We ran rev-vdW-DF2//r²SCAN+rVV10 on the etch step CCl4(g) → CCl (on 4 Ta) + 3 Cl (each on 3 Ta) (CCl4 breaking its C-Cl bond) on clean (110) surface of tantalum (periodic surface cell, 1.23 nm² in area) (remark: not checked against measurements) and found that its ΔE from the separated reactants to the product is -10.43 eV.